Calculated properties

Task: estimate the DFT-r2SCAN result for a hydrogen interstitial paired with a nitrogen atom occupying an oxygen lattice site in beta-Ga2O3 in #12 (remark: N_O–H_i(+5) may not be converged).
Answer: metastable charge-state transition level (5+/4+) referenced to the VBM -0.08 eV

Task: estimate the DFT-r2SCAN result for a self-trapped hole (STH) in Cu2ZnSiTe2S2 in #5 (remark: no self-trapped carrier was found).
Answer: polaron self-trapping energy 0.00 eV

Q: What does DFT-r2SCAN give for a (010) slab of GdCoSi2 in #63 (Si termination above Gd)?
A: The direction-averaged surface stress (tensile positive) is -2.3 N/m.

Task: estimate the DFT-HSE06 result for a lithium interstitial paired with an indium atom occupying a gallium lattice site in GaAs.
Answer: E_bind (In_Ga[0] + Li_i[+] ⇌ (In_Ga-Li_i)[+], positive if bound) 0.02 eV

Q: What does r2SCAN+rVV10 with HSE06 band edges give for a fluorine atom occupying a sulfur lattice site in Ag3NbSe2S2 in #35?
A: The PL FWHM (300 K, hole capture, initial charge 0) is 0.36 eV.

Q: What does r2SCAN+rVV10 with HSE06 band edges give for a fluorine atom occupying a selenium lattice site in Zn2TeSe in #115 (at the chemical potential limit most favorable to the defect)?
A: The formation energy with the Fermi level at midgap is 1.33 eV.

Q: What does DFT-r2SCAN give for a (210) slab of ullmannite-type PdSbS in #198 (S (out of Sb2S2) termination above a half-occupied layer of Pd, Sb2S (out of Sb2S2) and Pd)?
A: The γ_surf is 0.70 J/m^2.

Task: estimate the r2SCAN with HSE06 band edges result for a barium vacancy in pabstite (BaSnSi3O9) (remark: further charges may be stable).
Answer: PL FWHM (300 K, electron capture, initial charge -1) 0.82 eV

Task: estimate the r2SCAN+U result for a neutral vanadium vacancy in TiVO3 in #148 (in the vanadium-rich limit).
Answer: energy of formation 2.17 eV

Task: estimate the r2SCAN+rVV10 result for a (001) slab of KNdGeS4 in #4 (K termination above S, from the bulk band edges) (remark: 4f levels left out).
Answer: E_vac − E_VBM 4.51 eV

Q: What does r2SCAN with HSE06 band edges give for Pt vacancy in PtSi3As2 in P1 (site 1a at 0 0 0)?
A: The zero-phonon line for hole capture in charge state -1 is 0.51 eV, the Franck-Condon shift dFC for capture of a hole by a center of charge -1 is 0.21 eV, the average phonon energy ⟨ħω⟩ for hole trapping at a defect of charge -1 is 26 meV, the S (Huang–Rhys, lower bound) for h⁺ capture at q = -1 is 8.2, the classical hole capture barrier (q = -1) is 0.10 eV and the emission maximum assuming radiative hole capture by a center of charge -1 is 0.29 eV.

Task: estimate the DFT-HSE06 result for a random alloy of Ag1.25Cu0.75CdGeS4 in Pmn21.
Answer: computed Eg^SOC 1.61 eV and computed bowing parameter b of the energy gap 0.45 eV

Q: What does r2SCAN+rVV10 give for the (0001) surface of NbBS in R-3m (ending in S over Nb)?
A: The vacuum work function is 5.84 eV.

Task: estimate the r2SCAN+rVV10 with HSE06 band edges result for interstitial Te in HgCd3Te4 in I-42m (in the growth that favours it most).
Answer: defect formation energy at the valence band maximum (q = +3) 1.90 eV, defect formation energy at the valence band maximum (q = +2) 1.16 eV, defect formation energy at the valence band maximum (q = +1) 1.34 eV, defect formation energy at the valence band maximum (q = 0) 1.62 eV and defect formation energy at the valence band maximum (q = -1) 3.66 eV

Task: estimate the r2SCAN with HSE06 band edges result for B vacancy in Ra2B5O9I in Pnn2 (site 4c at 0.26 0.99 0.13) (remark: further charges may be stable).
Answer: charge-state transition level (-/3-) referenced to the VBM 3.01 eV and charge-state transition level (-/3-) under the CBM 2.34 eV

Q: What does r2SCAN with HSE06 band edges give for a fluorine vacancy in BaAuSF in #67 (at the chemical potential limit most favorable to the defect)?
A: The formation energy with the Fermi level at midgap is 1.83 eV.

Q: What does r2SCAN+rVV10 give for a (001) slab of YSc2Te4 in #12 (Sc termination above Te)?
A: The vacuum work function is 2.78 eV.

Task: estimate the DFT-r2SCAN result for a (001) slab of LaRhSn2 in #63 (a half-occupied layer of LaSn2 termination above Sn).
Answer: Δz of surface La (positive away from the slab center) -0.17 Å

Q: What does r2SCAN with HSE06 band edges give for an aluminum self-interstitial in kyanite (Al2SiO5) (at the chemical potential limit most favorable to the defect) (remark: further charges may be stable)?
A: The defect formation energy at the valence band maximum (q = +3) is -7.81 eV, the defect formation energy at the valence band maximum (q = +2) is -2.87 eV, the defect formation energy at the valence band maximum (q = +1) is 2.23 eV and the defect formation energy at the valence band maximum (q = 0) is 9.84 eV.

Q: What does DFT-HSE06 give for a (0001) slab of Rb2Mo3O9(SeO3) in #173 (Se termination above RbO3, from the bulk band edges)?
A: The E_vac − E_VBM is 6.71 eV.

Q: What does DFT-r2SCAN give for TiNbC2 in #166?
A: The shortest Ti–C distance is 2.19 Å and the shortest Nb–C distance is 2.22 Å.

Task: estimate the DFT-r2SCAN result for a (001) slab of Y3Ru in #62 (Ru termination above Y).
Answer: γ_surf 1.27 J/m^2

Task: estimate the r2SCAN with HSE06 band edges result for Ta vacancy in Na2Ta4O11 in R-3c (site 6b at 0 0 0).
Answer: no-phonon line energy for electron trapping by the defect in charge state -1 2.75 eV, lattice relaxation energy for electron capture by the -1 charge state 1.54 eV, avg. phonon energy (e⁻ capture at q = -1) 90 meV, classical energy barrier to non-radiative electron capture by the defect in charge state -1 0.24 eV, Eem (radiative e⁻ capture, initial charge -1) 1.22 eV and PL FWHM (300 K, electron capture, initial charge -1) 0.90 eV

Task: estimate the DD-RSH-CAM result for a fluorine-on-oxygen antisite defect in Sr2TiO3F2 in #129 (Wyck. 4f, x/a = 0.75, y/b = 0.25, z/c = 0.29) (remark: further charges may be stable).
Answer: charge-state transition level (+/0) referenced to the VBM 4.66 eV and charge-state transition level (+/0) under the CBM 1.49 eV